DFT results

compound & case & theory & remark & reaction threshold energy from thermochemistry at 0 K [eV] \\
\hline
gas-phase dissociative ionization e⁻ + PhCN → C7H4N⁺ (SMILES N#Cc1[c]cccc1) + H + 2 e⁻ & parent molecule: benzonitrile & B2GP-PLYP-D3(BJ)//ωB97X-D3(BJ) & this method's mean absolute error is over its lab check's limit & 13.80 \\
Ti(NCO)₃⁺ + NCO + 2e⁻ channel in electron ionization of gas-phase Ti(NCO)₄ & - & ωB97M-V//ωB97X-D3(BJ) & not checked against measurements & 12.33 \\
gas-phase dissociative ionization e⁻ + GeCl3(StBu) → GeCl3⁺ + StBu + 2 e⁻ & - & ωB97M-V//ωB97X-D3(BJ) & not checked against measurements & 11.56 \\
SH⁻ formation from SnH₃(SH) by gas-phase DEA with loss of neutral SnH₃ & - & CCSD(T)//ωB97X-D3(BJ) & not checked against measurements & 0.84 \\
gas-phase dissociative ionization e⁻ + Rh(allyl)(CO) → Rh(CO) + allyl⁺ + 2 e⁻ & - & ωB97M-V//ωB97X-D3(BJ) & not checked against measurements; unsure, as CCSD(T) disagrees & 10.72 \\
the gas-phase ion-pair formation e⁻ + ZnCl2(CO) → ZnCl(CO)⁺ + Cl⁻ + e⁻ & - & PBE0-D3(BJ)//ωB97X-D3(BJ) & not checked against measurements & 8.04 \\
dissociative electron ionisation of isolated Lu(OH)₂ (products: Lu(OH), OH⁺, 2 e⁻) & - & CCSD(T)//ωB97X-D3(BJ) & not checked against measurements & 17.35 \\
gas-phase dissociative electron attachment e⁻ + InH2(NHtBu) → InH(NHtBu) + H⁻ & - & PBE0-D3(BJ)//ωB97X-D3(BJ) & not checked against measurements & 2.33 \\
the gas-phase ion-pair formation e⁻ + In(MeCp) → In⁺ + MeCp⁻ + e⁻ & - & r2SCAN-D4//ωB97X-D3(BJ) & not checked against measurements & 7.39 \\
gas-phase dissociative ionization e⁻ + AlMe(acac) → AlMe + acac⁺ (rearranged) + 2 e⁻ & acac: acetylacetonato & ωB97M-V//ωB97X-D3(BJ) & not checked against measurements & 12.14 \\
dissociative electron ionisation of an isolated MoO₂ClBr molecule giving neutral MoO₂Br, Cl⁺ and 2 outgoing electrons & - & r2SCAN-D4//ωB97X-D3(BJ) & not checked against measurements & 17.41 \\
gas-phase ion-pair formation e⁻ + WOCl4(PMe3) → WOCl3(PMe3)⁺ + Cl⁻ + e⁻ & - & r2SCAN-D4//ωB97X-D3(BJ) & not checked against measurements & 5.98 \\